Calculated properties

geikielite (MgTiO3) (R-3), Au substituting for Mg, 1 in 8 by AM05 (remark: doubtful: it includes the strain energy of another functional's geometry) => energy of substitution 7.5 eV
IrO₆RuSr (#149), neutral F in an interstitial position, vs. pure elements, 27 atoms/cell by DFT-PBEsol => energy of formation -0.9 eV
Al₇As₄GaSb₄ (#160), neutral antisite Ga on the Al sublattice (site 3 of 7), vs. pure elements, 48 atoms/cell by DFT-PBEsol => energy of formation 0.1 eV
FeLiO₆Ti₂ (#146) by r²SCAN+rVV10 (remark: not the ground state) => largest atomic spin magnetic moment 4.017 μ_B
Hf3Nb3Si2 (R-3) by DFT-PBEsol => volume 18 Å3/atom
delafossite LaCuO2 (R-3m), As substituting for Cu, 1 in 8 by r²SCAN+D4 => total spin moment per cell 2 μ_B
Na₂PdSe₂(100) (#36), film 7.4 angstroms in thickness by optB88-vdW => EA 3.5 eV
Cd₂Cs₂OSe₂ (#12), S dopant on a Se site, 1 in every 8 substituted by DFT-HSE06 => computed maximum gap around the Fermi energy 2.567 eV, computed E_gap (HOMO-LUMO) 2.567 eV
Hg₃Se₂Te (#9) by Stillinger-Weber (force field) => Voigt–Reuss–Hill shear modulus 17.02 GPa, Hill-averaged Young's modulus 45.68 GPa, Hill-averaged Poisson ratio 0.342, longitudinal acoustic velocity (polycrystalline average) 2.937 km s⁻¹, polycrystalline transverse sound velocity 1.440 km s⁻¹, Debye temperature (elastic) 155.1 K
NiPdPtSi₂ (#26) by DFT-HSE06 => polycrystalline transverse sound velocity 2.262 km s⁻¹, Debye temperature (elastic) 322.0 K
GaInN₅Sc₃ (#44) by HISS => computed band gap 2.8 eV
AgBiCa(101̄0) (#186), film 8.3 angstroms in thickness by HSEsol => EA 4.0 eV
CrZn₄, (110) thin film, around 13 Å thick, {210} surface in the parent cubic setting, substitutional Cd on the outermost Zn sites by DFT-HSE06 => computed band gap 0.0 eV
Ag₂S₂SnTe (#36) by PET-OMAD-S+D3(BJ) (machine-learned potential) => formation energy from the elements -0.2 eV per atom
Ca₂LaNbO₆ (#146) by DFT-HSE06 => computed maximum gap around the Fermi energy 5.346 eV, computed E_gap (HOMO-LUMO) 5.346 eV
Fe₂Pt₃ (#43) by PET-OMat-S (machine-learned potential) => lowest zone-centre optic mode frequency (negative when imaginary) 31.29 cm⁻¹
Cs2GeBr6 (Fm-3m), (110) surface, 7.5 Å film by DFT-HSE06 => computed band gap 2.5 eV
6H-perovskite Ba₃CaO₉Ru₂ by Hartree-Fock (remark: not the ground state) => largest atomic spin magnetic moment 2.243 μ_B
HfTiCu3 (P4/nmm), (100) surface, 9.5 Å film by DFT-r2SCAN => surface energy 2.2 J m⁻²
Ge₃Nb₂Ta₃Ti (#146) by DFT-PBEsol (remark: doubtful: the cell and its end members may not have kept one structure) => mixing enthalpy with respect to R3 TiNb₅Ge₃ and R3 TiTa₅Ge₃ 2.516 meV/atom
MoTa₇ (#12), Hf dopant on a Ta site (next to 8 Ta), 1 in every 28 substituted by DFT (LDA) (remark: doubtful: it includes the strain energy of another functional's geometry) => energy of substitution 0.4 eV
Ba2Se3 (Cmc21) by MACE-MPA-0 (machine-learned potential) => volume 34 Å3/atom
MgPbSSe (#187), Sb dopant on a S site (next to 6 Mg), 1 in every 8 substituted by DFT-r2SCAN (remark: doubtful: the moment doesn't fit the electron count, so bands are partly filled on this k-mesh) => computed maximum gap around the Fermi energy 0.472 eV, computed E_gap (HOMO-LUMO) 0.000 eV
Sc2NiAl, (110) film, about 9 Å thick by vdW-DF3-opt1 => work function Φ 3.9 eV